First-principles data

At the DD-RSH-CAM level, a rhodium dopant on a silicon site in Si2CN4 (Aea2) shows a r_min(Rh–N), charge state q = +3 of 1.90 Å, a rhodium displacement from the lattice site in the +3 charge state of 1.31 Å, a r_min(Rh–N), charge state q = +1 of 1.81 Å, a rhodium displacement from the lattice site in the +1 charge state of 0.20 Å, a r_min(Rh–N), charge state q = 0 of 1.91 Å and a rhodium displacement from the lattice site in the 0 charge state of 0.27 Å.